DFT results

Q: What does G0W0@r2SCAN + r2SCAN relaxation energies give for silicon-site beryllium in α-N4Si3 [P31c, no. 159] (at the 6c position, 4 × N at ⟨d⟩ = 1.73 Å) (remark: the host's gap may be too narrow; not converged with the cell's size; not checked against measurements)?
A: The (−/2−) charge transition level above the VBM is 1.82 eV.

Task: estimate the DD-PBE0 on HSE06 geometries result for zinc-site silver in wurtzite OZn [P6_3mc, no. 186] (charge +1, spin 1, about Cs symmetry, nucleus: Zn with 4 O at 1.95 to 2.01 Å, 3.41 Å from the atom with the most spin, mean of 2 alike) (remark: the isotropic part lacks core polarization).
Answer: ⁶⁷Zn isotropic hyperfine interaction A_iso -5.80 MHz and ⁶⁷Zn dipolar hyperfine coupling T (A∥ = a_iso + 2T) -0.65 MHz

Q: What does r2SCAN+rVV10 give for a single Co adatom on Ru(0001) with Ni in a quarter of its top layer (remark: this method missed its lab check on metal adatoms; the added element's arrangement is assumed)?
A: The adsorption energy relative to the free atom (negative = bound) is -3.966 eV.

Q: What does r2SCAN+rVV10 give for polar orthorhombic (Pca21) Hf0.5Zr0.5O2 with La on 12.5% of the cation sites, Ti on 6.25% of the cation sites and compensating vacancies on 3.12% of the O sites (stress-free, one quasi-random Hf13Zr13La4Ti2O62 cell, uniform polarization reversal with the polar and spacer layers swapping roles) (remark: not checked against measurements; includes an atom's hop to another site)?
A: The polarization switching barrier is 40.9 meV per formula unit, the energy of the switched state relative to the initial state, with the dopant sites unchanged is 35.4 meV per formula unit and the spontaneous polarization Ps (half the switched charge along c) is 40.3 μC cm⁻².